formula  case  functional  shortest N-Ru bond length between adsorbate and surface [Å]
NH adsorbed on bare Ru(0001)  coverage 0.99 per nm², intact  rev-vdW-DF2  2.01